| Formula | Symmetry | Functional | ΔEf [eV/atom] |
|---|---|---|---|
| HfTi2Ni2Si3 | Pm | vdW-DF | -0.3 |